Simulation summary

Task: estimate the DFT-r2SCAN result for one oxygen atom introduced into the amorphous Ir45Ta55 structure (in one cell, at the most stable site, with nearby atoms Ta 2.10, Ta 2.12, Ta 2.12, Ta 2.29, Ta 2.34 Å away) (remark: a learned potential made the glass).
Answer: net Bader charge of the oxygen atom -1.33 e, estimated partial volume per O atom 2.9 Å^3 and Δr_max over all host atoms (found for Ir) 0.22 angstrom

Q: What does LDA on r²SCAN+rVV10 geometries give for B dopant on the Al sublattice at the (10-10)-plane 180° domain wall in wurtzite AlN (the zigzag inversion boundary IDB*, charge 0, one defect per 185 Å² of wall) (remark: not checked against measurements)?
A: The binding energy between defect and domain wall, E_b > 0 for attraction is 0.146 eV and the magnitude of the defect energy difference between the two domains is 0.000 eV.